DFT results

formula, space group, theory, result
Co5 Ir1 Nb2, Amm2, r2SCAN, net magnetic moment μ 0.00 Bohr magnetons per atom
N3 Na1 Ti2, Cmcm, r2SCAN+SOC, hole-band spin splitting 0.00 meV; valence-band spin-splitting coefficient α 0.00 eV Å; conduction-band spin splitting 0.00 meV; CB spin-splitting coefficient α 0.00 eV Å
Ta3Nb4W2, C2/m, r2SCAN, shear modulus μ 52.1 GPa; E 144 GPa; ν 0.39; ρ 13.6 g/cm^3; bulk modulus B 209 GPa; elastic anisotropy index Aᵁ 0.37
SrNpHfO6, P-31c, r2SCAN+U, number of 6d electrons per neptunium atom in filled states 1.6; VBM-referenced center of mass of the occupied Np 6d partial DOS -3.32 eV; number of 5f electrons per neptunium atom in filled states 3.5; VBM-referenced center of mass of the occupied Np 5f partial DOS -1.41 eV; number of 5d electrons per hafnium atom in filled states 1.7; VBM-referenced center of mass of the occupied Hf 5d partial DOS -2.91 eV
Ag1 Au5 Sr6, Cmmm, r2SCAN, CIE 1976 lightness 69; CIE a* -3; yellowness (b*) 11; chroma C* 11
Ag1 Ba2 Ga4 Si3, P-4m2, r2SCAN, spectral width of the indefinite-permittivity range 0.00 eV; average interband ε₂ between 800 and 2500 nm 32
Ru3 Y3 Zn8, Immm, r2SCAN, imaginary dielectric function ε2 (interband only) at 3 eV 9.3; imaginary dielectric function ε2 (interband only) at 5 eV 7.0
RbGeIBr2, P21/m, r2SCAN+rVV10, number of 4p electrons per rubidium atom in filled states 6.0; VBM-referenced center of mass of the occupied Rb 4p partial DOS -9.66 eV; number of 4s electrons per germanium atom in filled states 1.8; VBM-referenced center of mass of the occupied Ge 4s partial DOS -5.92 eV; number of 4p electrons per germanium atom in filled states 1.9; number of 5p electrons per iodine atom in filled states 5.3
Au1 Co2 Mn1 N1, P4/mmm, r2SCAN, absorption cross section per unit volume of a small sphere in water from 400 to 700 nm 15 μm²/μm³; absorption cross section per unit volume of a small sphere in water from 700 to 1350 nm 5.2 μm²/μm³
Ba2 Ir3 Pd1 Sb4, P-4m2, r2SCAN, spectral width of the indefinite-permittivity range 0.00 eV; average interband ε₂ between 800 and 2500 nm 34
Ba1 F6 In1, P2/c, r2SCAN, number of 5p electrons per barium atom in filled states 5.9; VBM-referenced center of mass of the occupied Ba 5p partial DOS -8.18 eV; number of 5s electrons per indium atom in filled states 0.4; VBM-referenced center of mass of the occupied In 5s partial DOS -3.75 eV; number of 5p electrons per indium atom in filled states 0.5; VBM-referenced center of mass of the occupied In 5p partial DOS -2.20 eV
Au1 Cl6 Na2 Sb1, P1, r2SCAN+rVV10, number of 5d electrons per gold atom in filled states 9.6; VBM-referenced center of mass of the occupied Au 5d partial DOS -1.74 eV; number of 5s electrons per antimony atom in filled states 1.9; VBM-referenced center of mass of the occupied Sb 5s partial DOS -7.29 eV; number of 5p electrons per antimony atom in filled states 2.0; number of 3p electrons per chlorine atom in filled states 5.5
Pu1 Rb1 S4 Si1, P-1, r2SCAN+rVV10, me* 9.60 m_e
Al1 Mg1 S4 Sc1, Imma, r2SCAN, mean atoms-in-molecules (AIM) basin volume for Mg 5.5 Å3; mean atoms-in-molecules (AIM) basin volume for Sc 9.9 Å3; mean atoms-in-molecules (AIM) basin volume for Al 5.5 Å3; mean atoms-in-molecules (AIM) basin volume for S 29.7 Å3
Cs2RhBr6, Fm-3m, r2SCAN+rVV10, Rh atomic magnetic moment μ(Rh) 0.59 Bohr magnetons; Br atomic magnetic moment μ(Br) 0.04 Bohr magnetons
Pd6 Pt7 Y4, Im-3m, r2SCAN, reflectivity (450 nm) 55 %; reflectivity (550 nm) 54 %; reflectivity (633 nm) 59 %; reflectivity (650 nm) 60 %
Au4 Pd5 Ti1, C2/m, r2SCAN, ωp 3.63 eV; rms band velocity at the Fermi level 4.43 ×10⁵ m/s; ρ0λ product 18.3 ×10⁻¹⁶ Ω m²; minimum plasma frequency 3.02 eV; highest plasma frequency ωp in any direction 4.28 eV; figure of merit ρλ along the optimal transport axis 15.5 ×10⁻¹⁶ Ω m²
Ga2 Ta1 V2, C2/m, r2SCAN, Ta 5d projected DOS at the Fermi level (states/eV per Ta atom) 0.49; V 3d projected DOS at the Fermi level (states/eV per V atom) 0.85; Ga 4s projected DOS at the Fermi level (states/eV per Ga atom) 0.013; Ga 4p projected DOS at the Fermi level (states/eV per Ga atom) 0.11
Ca1 Mn1 O4 Si1, Cmcm, r2SCAN+U, net magnetic moment μ 0.00 Bohr magnetons per atom
C10H22Br2N2, C2/c, r2SCAN+rVV10 shifted to the HSE06 gap, static index of refraction (electronic only) 1.64; optical dielectric constant 2.69; real part of the complex refractive index at 589 nm 1.66; birefringence Δn at long wavelengths 0.033; Δn at 589 nm 0.035; Vd 51
C3H9ClOPdS, P21/c, HSE06, calculated energy band gap 4.15 eV
C6H9N15O4, P-1, r2SCAN+rVV10, hull distance 409 meV atom⁻¹; cohesive energy (E_coh) 4.46 eV per atom; ρ 1.89 g/cm^3
Y2IrGa6, C2/m, r2SCAN, ωp 3.46 eV; rms band velocity at the Fermi level 4.54 ×10⁵ m/s; ρ0λ product 19.9 ×10⁻¹⁶ Ω m²; minimum plasma frequency 3.22 eV; highest plasma frequency ωp in any direction 3.88 eV; figure of merit ρλ along the optimal transport axis 15.7 ×10⁻¹⁶ Ω m²
Au1 Ca1 Ge1, Imm2, r2SCAN, calculated energy gap including spin-orbit interaction 0.00 eV